First-principles data

We ran r²SCAN-D4//PBE0-D3(BJ) on the gas-phase reaction Hf(NMe2)4 + NH3 → Hf(NH2)(NMe2)3 + HNMe2 (remark: not checked against measurements) and found that its reaction enthalpy at 298 K is 5.5 kJ/mol.

We ran ωB97M(2)//PBE0-D3(BJ) on the gas-phase reaction BH3 + H2O → BH2(OH) + H2 and found that its reaction enthalpy at 298 K is -134.1 kJ/mol.

When the gas-phase reaction SiClI3 → SiClI2 + I is calculated with rev-vdW-DF2//PBE0-D3(BJ), the reaction enthalpy at 298 K is 259.5 kJ/mol.

We ran RPBE//PBE0-D3(BJ) on the gas-phase reaction Al(CH2CHCH2)(CH3)2 → Al(CH3)2 + CH2CHCH2 (remark: not checked against measurements) and found that its reaction enthalpy at 298 K is 234.7 kJ/mol.

We ran PBE0-D3(BJ) on the gas-phase reaction Rh(iPr-amd)(C2H4)2 + NH3 → Rh(NH2)(C2H4)2 + HiPr-amd (iPr-amd: N,N'-diisopropylacetamidinato) (remark: not checked against measurements) and found that its reaction enthalpy at 298 K is 115.8 kJ/mol and its reaction entropy at 298 K and 1 bar is 63 J/(mol K).

When the gas-phase reaction GaH2(iBu) → GaH3 + Me2C=CH2 is calculated with r²SCAN-D4//PBE0-D3(BJ) (remark: not checked against measurements), the reaction enthalpy at 298 K is 93.9 kJ/mol.

We ran CCSD(T)//PBE0-D3(BJ) on the gas-phase reaction CH3CH(CH3)NCCH2 → CH3CHCH2 + CH2CNH (remark: not checked against measurements) and found that its reaction enthalpy at 298 K is 83.2 kJ/mol.

When the gas-phase protolysis Pt(MeCp)(CH3)3 + CH3OH → Pt(CH3O)(CH3)3 + MeCpH (MeCpH: 1-methylcyclopentadiene) is calculated with PW6B95-D3(BJ)//ωB97X-D3(BJ) (remark: the same calculation in ωB97M-V missed its lab check on transition metals' reaction enthalpies), the reaction enthalpy at 298 K is 147.8 kJ/mol.

We ran ωB97M-V//ωB97X-D3(BJ) on the gas-phase insertion reaction of SiCl2 with TaCl5 giving Ta(SiCl3)Cl4 (remark: this method missed its lab check on transition metals' reaction enthalpies) and found that its reaction enthalpy at 298 K is -106.9 kJ/mol, its Gibbs energy of reaction at 100 °C and 1 bar is -42.5 kJ/mol, its Gibbs energy of reaction at 200 °C and 1 bar is -24.6 kJ/mol, its Gibbs energy of reaction at 300 °C and 1 bar is -6.9 kJ/mol and its Gibbs energy of reaction at 400 °C and 1 bar is 10.7 kJ/mol.

We ran PW6B95-D3(BJ)//ωB97X-D3(BJ) on the gas-phase abstraction pathway from VOCl3 + SiH3 to VOCl2 + SiH3Cl (remark: the same calculation in ωB97M-V missed its lab check on transition metals' reaction enthalpies) and found that its reaction enthalpy at 298 K is -151.5 kJ/mol.

When the gas-phase reaction Te(NEt2)2 + H2O → Te(NEt2)(OH) + HNEt2 is calculated with CCSD(T)//PBE0-D3(BJ) (remark: not checked against measurements), the reaction enthalpy at 298 K is 8.0 kJ/mol.

When the gas-phase reaction InCl3 + NH3 → InCl2(NH2) + HCl is calculated with ωB97M-V//PBE0-D3(BJ) (remark: not checked against measurements), the reaction enthalpy at 298 K is 87.3 kJ/mol, the Gibbs energy of reaction at 298 K and 1 bar is 84 kJ/mol, the Gibbs energy of reaction at 500 K and 1 bar is 81 kJ/mol and the Gibbs energy of reaction at 700 K and 1 bar is 76 kJ/mol.

When the gas-phase reaction SiH3OCH3 → SiHOCH3 + H2 is calculated with rev-vdW-DF2//PBE0-D3(BJ) (remark: not checked against measurements), the reaction enthalpy at 298 K is 160.9 kJ/mol.

We ran r²SCAN-D4//PBE0-D3(BJ) on the gas-phase reaction CHF3 → CHF2 + F (remark: not checked against measurements) and found that its reaction enthalpy at 298 K is 513.7 kJ/mol.

We ran ωB97M(2)//PBE0-D3(BJ) on the gas-phase reaction TaF4(NiPr2) → TaF4(NHiPr) + propene (remark: not checked against measurements) and found that its reaction enthalpy at 298 K is 72.5 kJ/mol.

We ran ωB97M(2)//PBE0-D3(BJ) on the gas-phase reaction SiMe2Cl2 + HF → SiMe2FCl + HCl and found that its reaction enthalpy at 298 K is -45.7 kJ/mol.

We ran PW6B95-D3(BJ)//ωB97X-D3(BJ) on the gas-phase protolysis MoOCl4 + HCOOH → MoO(HCOO)Cl3 + HCl (remark: the same calculation in ωB97M-V missed its lab check on transition metals' reaction enthalpies) and found that its reaction enthalpy at 298 K is 4.2 kJ/mol.

We ran ωB97M-V//ωB97X-D3(BJ) on the protolytic ligand substitution of TiI4(g) with (CH3)3CNH2(g) that produces Ti((CH3)3CNH)I3(g) and releases HI(g) (remark: this method missed its lab check on transition metals' reaction enthalpies) and found that its reaction enthalpy at 298 K is 17.0 kJ/mol, its Gibbs energy of reaction at 100 °C and 1 bar is 18.5 kJ/mol, its Gibbs energy of reaction at 200 °C and 1 bar is 19.2 kJ/mol, its Gibbs energy of reaction at 300 °C and 1 bar is 19.8 kJ/mol and its Gibbs energy of reaction at 400 °C and 1 bar is 20.3 kJ/mol.

We ran r²SCAN-D4//PBE0-D3(BJ) on the gas-phase reaction GeCl3(NMe2) → GeHCl3 + MeN=CH2 (remark: not checked against measurements) and found that its reaction enthalpy at 298 K is 120.2 kJ/mol.

When the gas-phase reaction CdEt2 → CdHEt + C2H4 is calculated with ωB97M-V//PBE0-D3(BJ) (remark: not checked against measurements), the reaction enthalpy at 298 K is 86.7 kJ/mol, the Gibbs energy of reaction at 298 K and 1 bar is 45 kJ/mol, the Gibbs energy of reaction at 500 K and 1 bar is 15 kJ/mol and the Gibbs energy of reaction at 700 K and 1 bar is -15 kJ/mol.

We ran PBE0-D3(BJ)//ωB97X-D3(BJ) on Ru(CO)3 + CH4 → RuH(CH3)(CO)3 (gas phase, oxidative addition) (remark: the same calculation in ωB97M-V missed its lab check on transition metals' reaction enthalpies) and found that its reaction enthalpy at 298 K is -56.5 kJ/mol.

When the gas-phase reaction TaF4(NEt2) → TaHF4 + EtN=CHMe is calculated with PBE0-D3(BJ) (remark: not checked against measurements), the reaction enthalpy at 298 K is 204.3 kJ/mol and the reaction entropy at 298 K and 1 bar is 184 J/(mol K).

We ran CCSD(T)//PBE0-D3(BJ) on the gas-phase reaction BH2N(C(CH3)(NCH3))(CH3) → BH2N(C(CH3)(N))(CH3) + CH3 (remark: not checked against measurements) and found that its reaction enthalpy at 298 K is 306.1 kJ/mol.

We ran ωB97M(2)//PBE0-D3(BJ) on the gas-phase reaction SiBr(CH3)3 → C2H6 + SiBrCH3 (remark: not checked against measurements) and found that its reaction enthalpy at 298 K is 243.9 kJ/mol.

When the gas-phase abstraction SiHCl3 + CH3 → SiCl3 + CH4 is calculated with CCSD(T)//ωB97X-D3(BJ), the reaction enthalpy at 298 K is -47.5 kJ/mol.

We ran ωB97M(2)//PBE0-D3(BJ) on the gas-phase reaction Al(CH2CHCH2)(CH3)2 → AlH(CH3)2 + CH2CCH2 (remark: the same calculation in ωB97M-V missed its lab check) and found that its reaction enthalpy at 298 K is 172.7 kJ/mol.

When the gas-phase abstraction Ir(EtCp)(chd) + H → Ir(cyclo[C(CHCH3)CHCHCHCH])(chd) + H2 (chd: 1,3-cyclohexadiene) is calculated with ωB97M-V//ωB97X-D3(BJ) (remark: this method missed its lab check on transition metals' reaction enthalpies), the reaction enthalpy at 298 K is -52.3 kJ/mol, the Gibbs energy of reaction at 100 °C and 1 bar is -63.2 kJ/mol, the Gibbs energy of reaction at 200 °C and 1 bar is -66.1 kJ/mol, the Gibbs energy of reaction at 300 °C and 1 bar is -69.1 kJ/mol and the Gibbs energy of reaction at 400 °C and 1 bar is -72.2 kJ/mol.

When the gas-phase reaction Al(N(CH3)2)2(EtCp) → Al(cyclo[C(CHCH3)CHCHCHCH])(N(CH3)2) + HN(CH3)2 is calculated with ωB97M-V//PBE0-D3(BJ) (remark: not checked against measurements), the reaction enthalpy at 298 K is 238.0 kJ/mol.

We ran RPBE//PBE0-D3(BJ) on the gas-phase reaction SiBr3CH3 → SiBr3 + CH3 (remark: not checked against measurements) and found that its reaction enthalpy at 298 K is 319.8 kJ/mol.

When the gas-phase reaction Si(CH3)2(N(CH3)2)2 + cyclo[OSiH2OSiH2OSiH2] → Si(CH3)2(N(CH3)2)(OSiH2OSiH2OSiH2N(CH3)2) (second reactant: a molecular model of a siloxane ring of three Si; surface modeled: silica) is calculated with PBE0-D3(BJ)//ωB97X-D3(BJ) (remark: not checked against measurements), the reaction enthalpy at 298 K is -56.1 kJ/mol.

We ran CCSD(T)//PBE0-D3(BJ) on the gas-phase reaction AlH2(tBu) → AlH + isobutane (remark: not checked against measurements) and found that its reaction enthalpy at 298 K is 83.0 kJ/mol.

We ran PW6B95-D3(BJ)//ωB97X-D3(BJ) on the gas-phase reaction HfI4 + SiF(OH)(OSiH3)2 → Hf(OSiF(OSiH3)2)I3 + HI (second reactant: a molecular model of a silanol beside a fluoride; surface modeled: silica) (remark: not checked against measurements) and found that its reaction enthalpy at 298 K is -35.4 kJ/mol.